PET-MAD-S 1.6+D3(BJ) (machine-learned potential) predicts that Cu2Ga2S3Se (space group C2) has a lowest optical phonon at the zone centre (negative if imaginary) of 64.23 cm⁻¹.

MEAM (force field) gives SiC7 (space group P-43m, No. 215) (+0.8% biaxial strain in the (001) plane) a volume of 6.0 Å³ per atom.